According to DFT-PBEsol, tetragonal Ba1 Li2 O4 Ti1 (I4̄2m) (+0.75% uniaxial strain along [001]) (remark: without LO-TO splitting) has a highest optical phonon frequency at Γ of 714 cm-1.